- Ba2La2Nd2Mg3HfTa2O18 (P21/c): DFT (r2SCAN) rigidity modulus 80 GPa, Young's modulus (Y) 204 GPa
- hexagonal Si$_5$C$_2$N$_4$ (P6$_3$cm, no. 185), (10-10) surface plane: DFT (r2SCAN) specific surface energy 2.91 J/m²
- triclinic Cs$_2$Rb$_2$Te$_3$S$_3$ (P1, no. 1): r²SCAN+rVV10 rigidity modulus 10 GPa, Young's modulus (Y) 24 GPa
- rhombohedral Mg$_2$Cu$_3$Zn (R-3m, no. 166), spin-orbit: if heavy: DFT (r2SCAN) ρ$_{ph}$(300 K) along the best-conducting direction (r2SCAN, SOC-corrected where applicable) 4.10 micro-ohm cm, ρ$_{max}$/ρ$_{min}$ over directions (r2SCAN, SOC-corrected where applicable) 1.30, phonon contribution to the electrical resistivity at 77 K (Ziman formula) 0.71 micro-ohm cm, r2SCAN phonon-limited temperature coefficient of resistivity α at room temperature with any correction for spin-orbit coupling 0.366 % per K, Drude relaxation time at room temperature (r2SCAN, with any spin-orbit correction) 17.4 fs, Drude plasma energy at the r2SCAN level, with any correction for the spin-orbit interaction 7.62 eV
- trigonal Si(SeO$_3$)$_2$ (P-3, no. 147): DFT (r2SCAN) theoretical minimum vertical gap between the valence and conduction bands 4.37 eV, theoretical band gap including spin-orbit coupling 4.16 eV
- cubic ZnRh$_2$O$_4$ (Fd-3m, no. 227), temperature: 300, mass of: Rh, mass: 24.3: Boltzmann equation in r²SCAN, with Rh's mass set to 24.3 share of κ$_{lat}$ due to interband phonon tunnelling at room temperature (r2SCAN, Boltzmann equation, mass substitution on one element) 1.00 %, four-phonon contribution to the total scattering rate of heat-carrying phonons at room temperature with one element's mass modified (BTE, r2SCAN) 4.0 %, phonon mean free path at 50% cumulative lattice thermal conductivity at room temperature (BTE, r2SCAN, one element's mass changed) 252.5 nm, lattice thermal conductivity along the a axis at room temperature from the Boltzmann transport equation in r2SCAN with the atomic mass of one element changed 34.34 W/m·K, phonon thermal conductivity along the b axis at room temperature from r²SCAN Boltzmann transport calculations with the mass of one atomic species modified 34.34 W/m·K, phonon thermal conductivity in the c direction at room temperature from the BTE with r2SCAN force constants and one element assigned a different mass 34.34 W/m·K
- tetragonal BaGa$_2$Al$_2$ (I4/mmm, no. 139), (110) surface plane: DFT (r2SCAN) electron work function 3.45 eV
- Ga2GeSe (P-4m2): G₀W₀@r²SCAN (with r²SCAN's spin-orbit coupling added) theoretical minimum direct band gap (G0W0+SOC) 0.71 eV, theoretical offset of the smallest direct gap above the band gap in G0W0 with SOC 0.00 eV
- Si2B (I41/amd): DFT (r2SCAN) crystal density 2.52 g/cm^3, energy above the lowest-energy combination of other phases 189 meV per atom, cohesive energy of the solid 5.01 eV per atom, N(E$_F$) 0.22 per eV per atom
- beta-BeCl$_2$: hybrid DFT (HSE06) theoretical VBM–CBM gap 7.65 eV
- tetragonal LaMnTe$_4$ (P4/nmm, no. 129): r²SCAN+rVV10 energy width ΔE of the transparent range above the lowest plasmon resonance 0.00 eV, hyperbolic bandwidth 1.64 eV, C* value in CIELAB colour space 17, color coordinate L* 55, CIELAB a* 13, CIE b* -11
- trigonal TaNbMo$_2$C$_2$N$_2$ (P3m1, no. 156): DFT (r2SCAN) intraband plasma energy at the r2SCAN level 2.77 eV, electrical resistivity of a square nanowire 8 nm wide at room temperature (r2SCAN) 46.2 micro-ohm cm, Ziman resistivity ρ$_e$-ph at T = 77 K (r²SCAN) 3.85 micro-ohm cm, Drude momentum relaxation time at room temperature calculated with r²SCAN 14.1 fs, phonon-limited temperature coefficient of resistivity α (r2SCAN, 300 K) 0.454 % per K, resistivity ratio of the least conductive to the most conductive direction at the r2SCAN level 5.63
- CaY3BiSe3 (Pm-3m): r²SCAN+rVV10 incompressibility 69 GPa
- FeAlO4H2 (Pm), temperature: 300, grain: 20: Boltzmann equation in PET-OMat, on a structure that the potential relaxed and DFT didn't average κ$_L$ at room temperature (MLIP, BTE) 12.77 W/m·K, lattice thermal conductivity (LTC) along the highest-LTC direction, MLFF-based BTE, 300 K 15.97 W/m·K, lowest principal lattice thermal conductivity (LTC) at room temperature from a phonon BTE calculation with a machine learning potential (MLP) 10.49 W/m·K, ratio of κ$_L$ along the most conductive direction to that along the least conductive at room temperature (Boltzmann transport, ML interatomic potential) 1.52, mean phonon thermal conductivity κ$_{ph}$ at room temperature for isotopically pure material (Boltzmann transport, machine-learned force field) 12.89 W/m·K, average phonon linewidth-to-frequency ratio at room temperature from the Boltzmann transport equation with a machine-learned interatomic potential 1.24 %
- cubic K$_2$Mg$_2$(SO$_4$)$_3$ (P2$_1$3, no. 198): hybrid DFT (HSE06) theoretical VBM–CBM gap 7.60 eV
- cubic Na$_3$AsTe$_3$ (P2$_1$3, no. 198): r²SCAN+rVV10 rigidity modulus 8 GPa, Young's modulus (Y) 22 GPa